{"compound": "Al(C₂H₅)₃I* fragmentation step giving Al(C₂H₅)₂I* + C₂H₅* on a θ-CuAl₂(001) slab terminated by Al", "method": "optB88-vdW//rev-vdW-DF2", "remark": "this method puts whole depositions too far uphill", "reaction energy (each species adsorbed separately) [eV]": -0.46}
{"compound": "the reaction SiBr2N(CH3)2* → N(CH3)2* + SiBr2* on Si-terminated TaSi2(10-12)", "method": "RPBE//rev-vdW-DF2", "remark": "not checked against measurements", "reaction energy (each species adsorbed separately) [eV]": 0.27}
{"compound": "bare W(110)", "system": "reaction [C2H3O2]* + Mo(MeCp)(CO)2(NO) → [C2H3O2]Mo(MeCp)(CO)(NO)* + CO (Mo(MeCp)(CO)2(NO) = dicarbonyl(methylcyclopentadienyl)(nitrosyl)molybdenum) at a full inhibitor layer of acetic acid (bound by AcOH → C2H3O2* + ½ H2; 7.4 per nm²), less one molecule per cell,, 1.48 nm² cell", "method": "rev-vdW-DF2//r2SCAN+rVV10", "remark": "not checked against measurements", "reaction energy (from the separated reactants to the adsorbed products) [eV]": 1.44, "reaction energy (from the separated reactants to the separated products) [eV]": 1.54}
{"compound": "the reaction CH3NH2* → CH2NH2* + H* on Si-terminated Mo3Si(110)", "method": "rev-vdW-DF2", "remark": "not checked against measurements", "reaction energy (each species adsorbed separately) [eV]": 0.41}
{"compound": "surface reaction NbI₅(ads) + SiH₃(ads) → NbI₄(ads) + SiH₃I(ads) on Si-terminated NbSi₂(101̄2)", "method": "rev-vdW-DF2", "remark": "this method puts whole depositions too far uphill; the surface itself rearranges", "reaction energy (each species adsorbed separately) [eV]": 0.00}
{"compound": "amorphous SiCN:H with a hydrogen content of 21 at.% (simulation cell Si₄₆N₃₂C₂₆H₂₈)", "system": "reaction Si-N + H2O → Si-OH + H-N of one molecule with one Si-N bond, at one 1.79 Å bond picked for a low transition state and for a low product, with the attacked Si bonded to 1 H and 3 N, and the leaving N to 3 Si at angles of 89° and 120° to the bond", "method": "rev-vdW-DF2 on r2SCAN+rVV10 geometries", "remark": "the same calculation in r2SCAN+rVV10 missed its lab check on reaction energies; the glass is a bond-switching model; this glass's gap and easiest reactions may be those of defects", "reaction energy (from the free gas and the empty glass, negative if favourable) [eV]": -1.59}
{"compound": "SiHF₂* → SiF₂* + H* step on the Si-terminated IrSi(011) slab (axes b < a < c)", "method": "rev-vdW-DF2", "remark": "not checked against measurements", "reaction energy (each species adsorbed separately) [eV]": -0.30}
{"compound": "the reaction MoCp2* + O* → Mo(Cp)* + cyclo[CH(O)CHCHCHCH]* on Mo(111)", "method": "r2SCAN+rVV10//rev-vdW-DF2", "remark": "this method puts whole depositions too far uphill", "reaction energy (each species adsorbed separately) [eV]": 0.83}
{"compound": "bare (0001) face of ruthenium", "system": "reaction CoCp(CO)2 → Co(C5H5)(CO)* + CO* (CoCp(CO)2 = dicarbonyl(cyclopentadienyl)cobalt), A = 1.01 nm² per cell", "method": "optB88-vdW//r2SCAN+rVV10", "remark": "not checked against measurements", "reaction energy (from the separated reactants to the adsorbed products) [eV]": -3.60}
{"compound": "amorphous Si3N4 with 4.3 NH2 and 4.3 NH per nm²", "system": "reaction N-H* + Mo(NtBu)2(NMe2)2 → N-Mo(NtBu)(NHtBu)(NMe2)2* (Mo(NtBu)2(NMe2)2 = bis(tert-butylimido)bis(dimethylamido)molybdenum), 2.33 nm² cell", "method": "HSE06-D3(BJ)//r2SCAN+rVV10", "remark": "not checked against measurements; its edge-sharing tetrahedra may be unusually reactive; one patch of a glass that a learned potential made; the slab has a lower form", "reaction energy (from the separated reactants to the adsorbed products) [eV]": -0.74}
{"compound": "decomposition of SiBrCH₃* into CH₃* + SiBr* on the Si-terminated (021) facet of TiSi₂ in the C49 structure (cell axes a < c < b)", "method": "RPBE//rev-vdW-DF2", "remark": "not checked against measurements", "reaction energy (each species adsorbed separately) [eV]": -0.33}
{"compound": "α-cristobalite SiO2(101) with 4.9 single silanols per nm²", "system": "etch step (*O)3SnF + HF(g) → (*O)2SnF2···*OH (HF adding across the Sn-O back bond; Sn in place of the reacting Si atom), 1.63 nm² cell", "method": "r2SCAN+rVV10", "remark": "not checked against measurements", "reaction energy (from the separated reactants to the product) [eV]": -0.91}
{"compound": "Si(100)-(2×1) slab fully Cl-capped at the dimers, one Cl per dimer atom", "system": "etch step (*Si)2(*SiCl)Si• + IF5(g) → (*Si)2(*SiCl)SiF + IF4(g) (the dangling bond taking F from IF5), surface area of 1.18 nm² per cell", "method": "HSE06-D3(BJ)//r2SCAN+rVV10 with a CCSD(T) cluster correction", "remark": "not checked against measurements; its electronic state is in doubt", "reaction energy (from the separated reactants to the adsorbed products, before desorption) [eV]": -1.96, "desorption energy of the gaseous product [eV]": 0.33}
{"compound": "otherwise H-covered 4H-SiC(000-1) with bilayer steps", "system": "reaction N2(g) → N2* (addition to dangling bonds; one N atom bonds to each site) at an atom of a step's edge and the lower terrace's nearest (bare Si and bare C), 2.62 nm² cell", "method": "rev-vdW-DF2//r2SCAN+rVV10", "remark": "not checked against measurements", "reaction energy (from the separated reactants to the product) [eV]": -0.82}
{"compound": "Si₂* dissociation into 2 Si* on the Al/Ir-terminated IrAl(110) surface", "method": "RPBE//rev-vdW-DF2", "remark": "not checked against measurements", "reaction energy (each species adsorbed separately) [eV]": -0.71}
{"compound": "the reaction Al(Me-amd)(CH3)* → Al(CH3)* + Me-amd* on Cu(111)", "system": "Me-amd: N,N'-dimethylacetamidinate", "method": "r2SCAN+rVV10//rev-vdW-DF2", "remark": "this method puts whole depositions too far uphill", "reaction energy (each species adsorbed separately) [eV]": 0.82}